Simulation summary

A substitutional Ti impurity at the Si site paired with an interstitial F atom in 4H-silicon carbide [P6$_{3}$mc, No. 186] (4H polytype, charge +1, nearly C3v symmetry) was studied in PBEsol at r2SCAN's lattice, where its bond length F-C (at the defect) equals 1.440 Å.